Calculated properties

r2SCAN gives a defect pair of a C interstitial and H in an interstitial position in 4H-carborundum in P63mc, no. 186 (4H polytype, charge +1, Cs symmetry, local vibrational mode: the 4th highest of 6, a bend or wag of H across its bond to C) a change in harmonic wavenumber when the defect's carbon-12 atom is replaced by carbon-13 of -1.0 1/cm.